DFT results

crystal; case; theory; remark; result
isolated neutral Ar–In atom pair; lowest electronic state found, relative to the separate atoms; scalar-relativistic MP2; not checked against measurements; "E_int at R = 1.3 Å 46.26 eV; E_int at R = 1.4 Å 32.15 eV; E_int at R = 1.5 Å 22.36 eV; E_int at R = 1.6 Å 15.59 eV; E_int at R = 1.8 Å 7.668 eV; E_int at R = 2 Å 3.853 eV"
an isolated pair of neutral Zr and Xe atoms; lowest electronic state found, relative to the separate atoms; scalar-relativistic r²SCAN; "not checked against measurements; r2SCAN's free Zr atom has a configuration that isn't the lowest in CCSD(T)"; "E_int at R = 1.8 Å 15.95 eV; E_int at R = 2 Å 7.805 eV; E_int at R = 2.2 Å 3.675 eV; E_int at R = 2.4 Å 1.598 eV; E_int at R = 2.6 Å 0.616 eV; E_int at R = 2.8 Å 0.178 eV"
isolated neutral Pd–W atom pair; lowest electronic state found, relative to the separate atoms; scalar-relativistic ωB97M-V; not checked against measurements; "E_int at R = 0.9 Å 393.9 eV; E_int at R = 1 Å 237.1 eV"
isolated neutral Cl–Kr atom pair; lowest electronic state found, relative to the separate atoms; scalar-relativistic r²SCAN; not checked against measurements; "E_int at R = 0.2 Å 11272.4 eV; E_int at R = 0.25 Å 6906.5 eV; E_int at R = 0.3 Å 4494.8 eV; E_int at R = 0.35 Å 3095.0 eV; E_int at R = 0.4 Å 2233.3 eV; E_int at R = 0.45 Å 1643.3 eV"
isolated neutral Rb–Mo atom pair; lowest electronic state found, relative to the separate atoms; scalar-relativistic MP2; not checked against measurements; "E_int at R = 0.45 Å 3283.6 eV; E_int at R = 0.5 Å 2341.4 eV; E_int at R = 0.6 Å 1278.3 eV; E_int at R = 0.7 Å 764.3 eV; E_int at R = 0.8 Å 481.6 eV; E_int at R = 0.9 Å 308.9 eV"
isolated neutral Si–Pb atom pair; lowest electronic state found, relative to the separate atoms; scalar-relativistic PBE0; not checked against measurements; "E_int at R = 0.25 Å 10673.5 eV; E_int at R = 0.3 Å 6860.7 eV; E_int at R = 0.35 Å 4638.0 eV; E_int at R = 0.4 Å 3242.6 eV; E_int at R = 0.45 Å 2315.1 eV; E_int at R = 0.5 Å 1686.9 eV"
isolated neutral Ge–Lu atom pair; lowest electronic state found, relative to the separate atoms; scalar-relativistic LDA; not checked against measurements; "E_int at R = 0.8 Å 452.5 eV; E_int at R = 0.9 Å 273.9 eV; E_int at R = 1 Å 170.7 eV; E_int at R = 1.1 Å 107.5 eV; E_int at R = 1.2 Å 67.79 eV; E_int at R = 1.3 Å 42.79 eV"
isolated neutral Sc–Rb atom pair; lowest electronic state found, relative to the separate atoms; scalar-relativistic MP2; not checked against measurements; "E_int at R = 0.4 Å 2661.0 eV; E_int at R = 0.45 Å 1876.6 eV; E_int at R = 0.5 Å 1367.1 eV; E_int at R = 0.6 Å 792.2 eV; E_int at R = 0.7 Å 495.8 eV; E_int at R = 0.8 Å 319.3 eV"
isolated neutral Lu–Pt atom pair; lowest electronic state found, relative to the separate atoms; scalar-relativistic LDA; not checked against measurements; E_int at R = 1 Å 272.5 eV
isolated neutral Ar–Lu atom pair; lowest electronic state found, relative to the separate atoms; scalar-relativistic PBE0; not checked against measurements; "E_int at R = 0.3 Å 7445.7 eV; E_int at R = 0.35 Å 4965.6 eV; E_int at R = 0.4 Å 3432.8 eV; E_int at R = 0.45 Å 2413.2 eV; E_int at R = 0.5 Å 1722.3 eV; E_int at R = 0.6 Å 937.3 eV"
isolated neutral Zr–Tl atom pair; lowest electronic state found, relative to the separate atoms; scalar-relativistic MP2; not checked against measurements; E_int at R = 0.35 Å 10891.9 eV
isolated neutral As–La atom pair; lowest electronic state found, relative to the separate atoms; scalar-relativistic r²SCAN; "not checked against measurements; r2SCAN's free La atom has a configuration that isn't the lowest in CCSD(T)"; "E_int at R = 1.1 Å 142.9 eV; E_int at R = 1.2 Å 96.55 eV; E_int at R = 1.3 Å 65.04 eV; E_int at R = 1.4 Å 43.14 eV; E_int at R = 1.5 Å 28.14 eV; E_int at R = 1.6 Å 17.80 eV"
an isolated pair of neutral Cr and Rh atoms; lowest electronic state found, relative to the separate atoms; scalar-relativistic Hartree-Fock; not checked against measurements; "E_int at R = 1.2 Å 42.82 eV; E_int at R = 1.3 Å 27.45 eV; E_int at R = 1.4 Å 18.36 eV; E_int at R = 1.5 Å 12.69 eV; E_int at R = 1.6 Å 8.973 eV; E_int at R = 1.8 Å 4.795 eV"
an isolated pair of neutral As and Au atoms; lowest electronic state found, relative to the separate atoms; scalar-relativistic PBE0; not checked against measurements; "E_int at R = 0.8 Å 549.5 eV; E_int at R = 0.9 Å 340.2 eV; E_int at R = 1 Å 212.8 eV; E_int at R = 1.1 Å 132.2 eV; E_int at R = 1.2 Å 81.97 eV; E_int at R = 1.3 Å 50.72 eV"
isolated neutral Kr–Kr atom pair; lowest electronic state found, relative to the separate atoms; scalar-relativistic r²SCAN; this method missed its lab check on noble gases' repulsion below 80 eV; "E_int at R = 3.5 Å 0.033 eV; E_int at R = 3.75 Å 0.003 eV"
an isolated pair of neutral Mo and Bi atoms; lowest electronic state found, relative to the separate atoms; scalar-relativistic ωB97M-V; not checked against measurements; "E_int at R = 0.4 Å 7927.5 eV; E_int at R = 0.45 Å 5545.5 eV; E_int at R = 0.5 Å 3988.7 eV; E_int at R = 0.6 Å 2216.6 eV; E_int at R = 0.7 Å 1294.9 eV; E_int at R = 0.8 Å 771.7 eV"
isolated neutral Mg–Rh atom pair; lowest electronic state found, relative to the separate atoms; scalar-relativistic LDA; not checked against measurements; "E_int at R = 0.5 Å 1035.4 eV; E_int at R = 0.6 Å 582.8 eV; E_int at R = 0.7 Å 350.9 eV; E_int at R = 0.8 Å 218.7 eV; E_int at R = 0.9 Å 138.3 eV; E_int at R = 1 Å 86.92 eV"
an isolated pair of neutral Cd and Xe atoms; lowest electronic state found, relative to the separate atoms; scalar-relativistic ωB97M-V; not checked against measurements; E_int at R = 3.75 Å 0.014 eV
isolated neutral Ti–Tc atom pair; lowest electronic state found, relative to the separate atoms; scalar-relativistic PBE0; not checked against measurements; "E_int at R = 0.6 Å 910.8 eV; E_int at R = 0.7 Å 523.2 eV; E_int at R = 0.8 Å 294.2 eV; E_int at R = 0.9 Å 167.8 eV; E_int at R = 1 Å 96.84 eV; E_int at R = 1.1 Å 55.34 eV"
an isolated pair of neutral N and Hg atoms; lowest electronic state found, relative to the separate atoms; scalar-relativistic Hartree-Fock; not checked against measurements; "E_int at R = 0.5 Å 885.2 eV; E_int at R = 0.6 Å 491.4 eV; E_int at R = 0.7 Å 281.1 eV; E_int at R = 0.8 Å 167.1 eV; E_int at R = 0.9 Å 103.0 eV; E_int at R = 1 Å 65.19 eV"
isolated neutral Lu–Ir atom pair; lowest electronic state found, relative to the separate atoms; scalar-relativistic LDA; "not checked against measurements; lacks spin-orbit coupling, which matters here"; "E_int at R = 1.8 Å -3.874 eV; E_int at R = 2 Å -6.664 eV"
isolated neutral Li–Sb atom pair; lowest electronic state found, relative to the separate atoms; scalar-relativistic ωB97M-V; not checked against measurements; "E_int at R = 1.4 Å 7.805 eV; E_int at R = 1.5 Å 5.555 eV; E_int at R = 1.6 Å 3.888 eV; E_int at R = 1.8 Å 1.267 eV; E_int at R = 2 Å -0.294 eV; E_int at R = 2.2 Å -1.206 eV"
isolated neutral H–Cu atom pair; lowest electronic state found, relative to the separate atoms; scalar-relativistic Hartree-Fock; not checked against measurements; "E_int at R = 0.05 Å 5743.1 eV; E_int at R = 0.07 Å 3617.0 eV; E_int at R = 0.1 Å 2130.7 eV; E_int at R = 0.125 Å 1496.8 eV; E_int at R = 0.15 Å 1102.3 eV; E_int at R = 0.2 Å 645.1 eV"
isolated neutral Cu–Pt atom pair; lowest electronic state found, relative to the separate atoms; scalar-relativistic PBE0; "not checked against measurements; lacks spin-orbit coupling, which matters here"; "E_int at R = 1.6 Å 7.448 eV; E_int at R = 1.8 Å 0.934 eV; E_int at R = 2 Å -1.494 eV; E_int at R = 2.2 Å -2.225 eV"